Simulation summary

According to DFT (PBEsol), CaLaCuGa (F-43m) has an elastic stiffness constant C$_{44}$ of 33.60 GPa, a Poisson's ratio ν$_H$ in the Hill approximation of 0.287, a longitudinal sound velocity v$_l$ (polycrystalline) of 3.999 km s⁻¹, an isotropic aggregate V$_S$ of 2.184 km s⁻¹ and a Θ$_D$ (elastic) of 253.1 K.

According to MACE-MPA-0 (machine-learned potential), Cu$_2$Rh$_3$Al$_5$ (P4/mmm) has an elastic stiffness constant C$_{44}$ of 96.70 GPa, a Poisson's ratio ν$_H$ in the Hill approximation of 0.305, a longitudinal sound velocity v$_l$ (polycrystalline) of 6.043 km s⁻¹, an isotropic aggregate V$_S$ of 3.200 km s⁻¹ and a Θ$_D$ (elastic) of 448.9 K.

At the PET-OMAD-S (machine-learned potential) level, Nb$_4$V$_2$CN$_5$ (P3m1) shows an elastic stiffness constant C$_{44}$ of 147.7 GPa, a Poisson's ratio ν$_H$ in the Hill approximation of 0.269, a longitudinal sound velocity v$_l$ (polycrystalline) of 8.204 km s⁻¹, an isotropic aggregate V$_S$ of 4.612 km s⁻¹ and a Θ$_D$ (elastic) of 712.6 K.

At the SevenNet-0 (machine-learned potential) level, GaAl$_6$N$_4$As$_3$ (R3m) (remark: doubtful: it relaxed to a cell whose proportions differ from the given one's by over 8%) shows an elastic stiffness constant C$_{44}$ of 16.86 GPa, a Poisson's ratio ν$_H$ in the Hill approximation of 0.375, a Vickers hardness (empirical model) of 3.876 GPa, a longitudinal sound velocity v$_l$ (polycrystalline) of 5.551 km s⁻¹, an isotropic aggregate V$_S$ of 2.482 km s⁻¹ and a Θ$_D$ (elastic) of 341.2 K.

At the PET-MAD-S 1.6 (machine-learned potential) level, Zr$_6$C (P-31m) shows an elastic stiffness constant C$_{44}$ of 42.13 GPa, a highest Γ-point phonon frequency of the simulation cell of 493.5 cm⁻¹, a Poisson's ratio ν$_H$ in the Hill approximation of 0.263, a longitudinal sound velocity v$_l$ (polycrystalline) of 4.989 km s⁻¹, an isotropic aggregate V$_S$ of 2.829 km s⁻¹ and a Θ$_D$ (elastic) of 337.7 K.

At the SOGGA level, AgLiAl$_2$Se$_4$ (I-4) shows an elastic stiffness constant C$_{44}$ of 23.58 GPa, a highest Γ-point phonon frequency of the simulation cell of 365.4 cm⁻¹, a Poisson's ratio ν$_H$ in the Hill approximation of 0.346, a longitudinal sound velocity v$_l$ (polycrystalline) of 4.093 km s⁻¹, an isotropic aggregate V$_S$ of 1.984 km s⁻¹ and a Θ$_D$ (elastic) of 232.7 K.

According to SevenNet-l3i5 (machine-learned potential), Ag2ZnTiTe4 (I-4) has an elastic stiffness constant C$_{44}$ of 13.69 GPa, a Poisson's ratio ν$_H$ in the Hill approximation of 0.388, a longitudinal sound velocity v$_l$ (polycrystalline) of 3.100 km s⁻¹, an isotropic aggregate V$_S$ of 1.327 km s⁻¹ and a Θ$_D$ (elastic) of 140.3 K.

At the DFT (PBEsol) level, Cs2AgAuTe2 (P-6m2) shows an elastic stiffness constant C$_{44}$ of 11.70 GPa, a Poisson's ratio ν$_H$ in the Hill approximation of 0.287, a longitudinal sound velocity v$_l$ (polycrystalline) of 2.753 km s⁻¹, an isotropic aggregate V$_S$ of 1.504 km s⁻¹ and a Θ$_D$ (elastic) of 151.6 K.

According to PET-OMat-S (machine-learned potential), Ru$_2$CoCu (R-3m) has an elastic stiffness constant C$_{44}$ of 91.04 GPa, a Poisson's ratio ν$_H$ in the Hill approximation of 0.276, a longitudinal sound velocity v$_l$ (polycrystalline) of 5.751 km s⁻¹, an isotropic aggregate V$_S$ of 3.199 km s⁻¹ and a Θ$_D$ (elastic) of 454.2 K.

At the PET-OMAD-S (machine-learned potential) level, SrAgPd2Ga (I-4m2) shows an elastic stiffness constant C$_{44}$ of 20.68 GPa, a Poisson's ratio ν$_H$ in the Hill approximation of 0.399, a longitudinal sound velocity v$_l$ (polycrystalline) of 3.663 km s⁻¹, an isotropic aggregate V$_S$ of 1.500 km s⁻¹ and a Θ$_D$ (elastic) of 185.2 K.

According to PET-OMat-S (machine-learned potential), MgY$_4$Ga$_3$ (P4/mmm) has an elastic stiffness constant C$_{44}$ of 51.89 GPa, a Poisson's ratio ν$_H$ in the Hill approximation of 0.316, a longitudinal sound velocity v$_l$ (polycrystalline) of 4.138 km s⁻¹, an isotropic aggregate V$_S$ of 2.145 km s⁻¹ and a Θ$_D$ (elastic) of 248.9 K.

At the EAM (force field) level, Pt$_2$AuCu (P4/mmm) shows an elastic stiffness constant C$_{44}$ of 68.19 GPa, a Poisson's ratio ν$_H$ in the Hill approximation of 0.398, a longitudinal sound velocity v$_l$ (polycrystalline) of 3.774 km s⁻¹, an isotropic aggregate V$_S$ of 1.552 km s⁻¹ and a Θ$_D$ (elastic) of 215.0 K.

At the DFT (PBEsol) level, Ba2SrNP (P4/mmm) shows an elastic stiffness constant C$_{44}$ of 29.53 GPa, a Poisson's ratio ν$_H$ in the Hill approximation of 0.231, a longitudinal sound velocity v$_l$ (polycrystalline) of 4.252 km s⁻¹, an isotropic aggregate V$_S$ of 2.516 km s⁻¹ and a Θ$_D$ (elastic) of 271.9 K.

According to DFT (PBEsol), Pb6SiO8 (F-43m) has an elastic stiffness constant C$_{44}$ of 26.98 GPa, a Poisson's ratio ν$_H$ in the Hill approximation of 0.252, a longitudinal sound velocity v$_l$ (polycrystalline) of 2.859 km s⁻¹, an isotropic aggregate V$_S$ of 1.646 km s⁻¹ and a Θ$_D$ (elastic) of 201.3 K.

At the MACE-MPA-0 (machine-learned potential) level, Mg$_2$MoPt$_3$ (P4/mmm) shows an elastic stiffness constant C$_{44}$ of 99.82 GPa, a Poisson's ratio ν$_H$ in the Hill approximation of 0.291, a longitudinal sound velocity v$_l$ (polycrystalline) of 4.634 km s⁻¹, an isotropic aggregate V$_S$ of 2.515 km s⁻¹ and a Θ$_D$ (elastic) of 334.1 K.

At the MACE-MPA-0 (machine-learned potential) level, Ti$_3$N (P6$_3$22) shows an elastic stiffness constant C$_{44}$ of 64.38 GPa, a Poisson's ratio ν$_H$ in the Hill approximation of 0.291, a longitudinal sound velocity v$_l$ (polycrystalline) of 6.923 km s⁻¹, an isotropic aggregate V$_S$ of 3.759 km s⁻¹ and a Θ$_D$ (elastic) of 519.6 K.